First-principles data

Ti2CBi2 (R-3m), (0001) surface; vdW-DF-cx; E_surf 0.20 J/m^2
NiZn2 (001) surface (Cmm2); RPBE (remark: on the Ni side of (001), next to Ni and Zn); E_ads(dissociated H2, adjacent fragments, RPBE) -0.18 eV
LaY4Pd14 (P-1); DFT (r2SCAN); average volume per atom 18.2 Å^3/atom
pyrochlore lanthanum cerate; r2SCAN+rVV10; ΔE_f -3.73 eV atom⁻¹
In4GaAs5 (I-4); r2SCAN+rVV10; crystal density 5.58 g/cm^3; energy above the convex hull of competing phases 6 meV atom⁻¹; cohesive energy (E_coh) 3.26 eV atom⁻¹
YRh2B2 (Fddd); DFT (r2SCAN); ΔE_f -0.76 eV atom⁻¹
BaCe2O4 (Pnma); DFT (r2SCAN); shear elastic modulus 45 GPa; Young's modulus E 117 GPa
X2-LSO (C2/c), neutral V_O defect; DFT (r2SCAN); net magnetic moment of the vacancy supercell relative to the pristine supercell 0.00 μB
Sr24MnNbW6N32 (010) surface (P1), treated as non-magnetic; DFT (r2SCAN); E_surf 0.93 J/m^2
CuCd2MnS4 (I-42m); DFT (r2SCAN); magnetization M 0.50 Bohr magnetons per atom
CsSe3S3 (C2/c); r2SCAN+rVV10; magnetization M 0.00 Bohr magnetons per atom
Ba2RhNbO6 (Fm-3m); hybrid DFT (HSE06); calculated minimum direct energy gap 2.87 eV; crystal density 7.18 g/cm^3
BaLa3W8Si8C4 (P4/mmm); DFT (r2SCAN); average volume per atom 16.6 Å^3/atom
ScCo6Ge6 (P6/mmm); DFT (r2SCAN) (remark: the magnetic order is undecided); maximum local moment m_max 0.38 μB; magnetization 0.00 T; unsigned degree of spin polarisation at E_F 0.00 %; E(lowest non-FM order) − E(FM) 0.0 meV per magnetic atom
calcium iridate (P2_1/c); DFT (r2SCAN); crystal density 7.80 g/cm^3; energy above the convex hull of competing phases 135 meV atom⁻¹; cohesive energy (E_coh) 5.31 eV atom⁻¹; total density of states (TDOS) at E_F 0.26 per eV per atom
HfNi3 (P6_3/mmc); DFT (r2SCAN); current spin polarization (I_maj − I_min)/(I_maj + I_min) 0.00 %; smallest principal value of the plasma frequency tensor 2.17 eV; ω_p (maximum over directions) 2.95 eV; ρ × λ 33.8 10⁻¹⁶ Ω m²; best-axis ρλ product 19.7 10⁻¹⁶ Ω m²; ρλ figure of merit along the least favorable axis 52.8 10⁻¹⁶ Ω m²
MgCoMnGeO6 (R3); hybrid DFT (HSE06); ΔE_f -1.92 eV atom⁻¹
Ca2Ti5O9 (P-1); r2SCAN+U; maximum local moment m_max 1.01 μB; magnetization 0.00 T; E(lowest non-FM order) − E(FM) -121 meV per magnetic atom
MgPdTeO6 (P321); DFT (r2SCAN); crystal density 6.11 g/cm^3; energy above the convex hull of competing phases 59 meV atom⁻¹; cohesive energy (E_coh) 4.08 eV atom⁻¹
CsNb19Sb5Te4 (P4mm); r2SCAN+rVV10; magnetization M 0.00 Bohr magnetons per atom
Rb8Hg2In5VTe16 (P-42m); r2SCAN+rVV10; incompressibility 21 GPa
Y4HfN5 (P-3m1); DFT (r2SCAN); magnetization M 0.00 Bohr magnetons per atom
K8H3O (R-3m); r2SCAN+rVV10; magnetization M 0.04 Bohr magnetons per atom
Bi2Zn2Sb4Te4Se3S4 (P-3m1); r2SCAN+rVV10; shear elastic modulus 20 GPa; Young's modulus E 50 GPa